orthorhombic RuPtS4 (space group Cmmm, #65), external pressure of 9 GPa
functional: DFT-PBEsol
longest distance from Ru to its first shell of neighbours: 2.297 Å
change in volume: -5.377 %

orthorhombic ordered RuGe0.5Si0.5 (space group Pmn21, #31), under biaxial strain of -1% in the (001) plane
functional: DFT-PBEsol
longest distance from Ru to its first shell of neighbours: 2.522 Å
strain normal to the (001) plane: 0.872 %

monoclinic HfRu2NiSi4 (space group Pm, #6), uniaxial strain ∥ [001]: +0.5%
functional: DFT-r2SCAN
longest distance from Ru to its first shell of neighbours: 3.071 Å
mean transverse strain: -0.232 %

orthorhombic RuNbO4 (space group Cmmm, #65), uniaxial strain ∥ [010]: +2.4%
functional: DFT-PBEsol
longest distance from Ru to its first shell of neighbours: 2.050 Å
mean transverse strain: -0.370 %

monoclinic LaYRu4Sb4 (space group C2/m, #12), uniaxial strain ∥ [001]: +0.75%
functional: DFT-PBE
longest distance from Ru to its first shell of neighbours: 2.599 Å
mean transverse strain: -0.263 %

orthorhombic Ru3Cu2NiAl6 (space group Cmmm, #65)
functional: DFT-r2SCAN
longest distance from Ru to its first shell of neighbours: 3.033 Å

RuPt2NiGe4 (space group Pm), -3% uniaxial strain along [010]
functional: DFT-PBEsol
longest distance from Ru to its first shell of neighbours: 2.989 Å
mean transverse strain: 1.254 %

monoclinic Ta2Ru2IrCo3 (space group C2/m, #12), under biaxial strain of -0.75% in the (001) plane
functional: DFT-PBEsol
longest distance from Ru to its first shell of neighbours: 2.664 Å
strain normal to the (001) plane: 0.423 %

orthorhombic RbRu2Ge2 (space group Fddd, #70), under biaxial strain of +1% in the (100) plane
functional: DFT-PBE
longest distance from Ru to its first shell of neighbours: 2.459 Å
strain normal to the (100) plane: -1.362 %

monoclinic RuNiSi2 (space group P21, #4), uniaxial strain ∥ [001]: -1%
functional: DFT-PBEsol
longest distance from Ru to its first shell of neighbours: 2.903 Å
mean transverse strain: 0.323 %

orthorhombic Ru5Rh (space group Pmm2, #25), uniaxial strain ∥ [100]: +1.5%
functional: DFT-PBE
longest distance from Ru to its first shell of neighbours: 2.763 Å
mean transverse strain: -0.341 %

RuPdNi2Ge4 (space group Pm), +1.5% biaxial strain in the (100) plane
functional: DFT-PBE
longest distance from Ru to its first shell of neighbours: 2.581 Å
strain normal to the (100) plane: -1.675 %

orthorhombic RuTiS4 (space group Cmmm, #65)
functional: DFT-PBEsol
longest distance from Ru to its first shell of neighbours: 2.349 Å

orthorhombic RuCuAl12 (space group Amm2, #38), external pressure of 5 GPa
functional: DFT-PBEsol
longest distance from Ru to its first shell of neighbours: 2.612 Å
change in volume: -4.417 %

orthorhombic WRuO4 (space group Cmmm, #65), under biaxial strain of +2.4% in the (001) plane
functional: DFT-PBE
longest distance from Ru to its first shell of neighbours: 2.068 Å
strain normal to the (001) plane: -2.023 %

orthorhombic RuCo2Si6 (space group Immm, #71), external pressure of 2.5 GPa
functional: DFT-PBEsol
longest distance from Ru to its first shell of neighbours: 2.425 Å
change in volume: -1.269 %